Computed values

Within r2SCAN+rVV10, Sn2Te2Se (R-3m) is found to have a Sn 5s partial density of states at the Fermi level per eV per Sn atom of 0.25, a Sn 5p partial density of states at the Fermi level per eV per Sn atom of 0.11, a Te 5s partial density of states at the Fermi level per eV per Te atom of 0.008, a Te 5p partial density of states at the Fermi level per eV per Te atom of 0.42 and a Se 4p partial density of states at the Fermi level per eV per Se atom of 0.38.

Within r2SCAN+rVV10, Ba3La3MgSe8 (R-3m) is found to have an electric field gradient Vzz at Ba of -6.66 ×10²¹ V/m², an electric field gradient asymmetry η at the barium nucleus of 0.15, a magnitude of CQ(Ba) of 38.0 MHz, a highest pure quadrupole resonance frequency of barium of 19.1 MHz, an electric field gradient Vzz at La of -5.01 ×10²¹ V/m² and an electric field gradient asymmetry η at the lanthanum nucleus of 0.55.

Pd6Zn5 (Immm) was studied in DFT (r2SCAN), where its unscreened Drude plasma energy equals 5.34 eV, its lowest principal unscreened plasma frequency equals 5.12 eV, its plasmonic figure of merit −ε′/ε″ at 633 nm equals 0.42, its solar absorptance at zero transmittance equals 36 %, its fraction of daylight transmitted by a 10-nm-thick film equals 30 % and its bandwidth of hyperbolic dispersion equals 0.00 eV.

Y6RuZn5 (Cmmm) was studied in DFT (r2SCAN), where its plasma frequency equals 3.03 eV, its rms Fermi velocity ⟨v_F²⟩^(1/2) equals 3.68 ×10⁵ m/s, its bulk resistivity × electron mean free path equals 21.1 ×10⁻¹⁶ Ω m², its minimum plasma energy ħω_p equals 2.73 eV, its largest principal plasma frequency equals 3.43 eV and its resistivity scaling figure of merit ρλ for the best axis equals 16.4 ×10⁻¹⁶ Ω m².